DFT results

HSEsol predicts that Ga6P5As in Cm has a computed minimum direct energy gap of 2.214 eV.